Computed values

## TlBa2ReO6 in R-3, rhombohedral
r²SCAN shifted to the HSE06 gap results
ordinary index no at 589 nm (E ⊥ c): 2.69
refractive index nc at 589 nm: 2.71

## BaTeF6 in P21/c
r²SCAN shifted to the HSE06 gap results
principal index of refraction at λ = 589 nm with vibration direction 34° from c: 1.60
RI at 589 nm (along b): 1.64
refractive index at 589 nm for light polarized at 46° to a: 1.65

## CdZnMnTe3 in Imm2, orthorhombic
r²SCAN+rVV10 shifted to the HSE06 gap results
refractive index at 589 nm for light polarized along a: 2.96
RI at 589 nm (along b): 2.97
refractive index nc at 589 nm: 2.99

## Hg11Ga4P4Cl16 in C2/m
r²SCAN+rVV10 shifted to the HSE06 gap results
RI at 589 nm (along b): 2.12
refractive index at 589 nm for light polarized at 5° to a: 2.15
refractive index at 589 nm for light polarized nearly perpendicular to the ab plane: 2.70

## K2NaNiF6 in I4/mmm
r²SCAN+U shifted to the HSE06 gap results
ordinary index no at 589 nm (E ⊥ c): 1.50
refractive index nc at 589 nm: 1.57

## C12H13BN8 in P21, monoclinic
r²SCAN+rVV10 shifted to the HSE06 gap results
RI at 589 nm (along b): 1.75
refractive index at 589 nm for light polarized at 21° to a: 1.76
principal index of refraction at λ = 589 nm with vibration direction 25° from c: 1.77

## C5H7Cl3O in P21/c, monoclinic
r²SCAN+rVV10 shifted to the HSE06 gap results
principal index of refraction at λ = 589 nm with vibration direction 9° from c: 1.65
RI at 589 nm (along b): 1.66
principal refractive index at 589 nm (axis close to the bc-plane normal): 1.68

## C4H4O4 in Pc, monoclinic
r²SCAN+rVV10 shifted to the HSE06 gap results
refractive index at 589 nm for light polarized at 32° to a: 1.44
principal index of refraction at λ = 589 nm with vibration direction 41° from c: 1.71
RI at 589 nm (along b): 1.98

## CsTa2(P3O10)(PO4)2 in P-1
r²SCAN shifted to the HSE06 gap results
RI at 589 nm (vibration direction 40° from b): 1.68
principal index of refraction at λ = 589 nm with vibration direction 37° from c: 1.69
refractive index at 589 nm for light polarized at 38° to a: 1.70

## Cs2Co3S4 in Ibam, orthorhombic
r²SCAN shifted to the HSE06 gap results
refractive index at 589 nm for light polarized along a: 2.43
RI at 589 nm (along b): 2.43
refractive index nc at 589 nm: 2.09

## K2ZnGe2O6 in C2221, orthorhombic
r²SCAN shifted to the HSE06 gap results
refractive index at 589 nm for light polarized along a: 1.67
RI at 589 nm (along b): 1.69
refractive index nc at 589 nm: 1.67

## K2MoI4Cl2 in C2/m, monoclinic
r²SCAN+U+rVV10 shifted to the HSE06 gap results
principal index of refraction at λ = 589 nm with vibration direction 57° from c: 1.79
RI at 589 nm (along b): 2.09
refractive index at 589 nm for light polarized at 17° to a: 2.17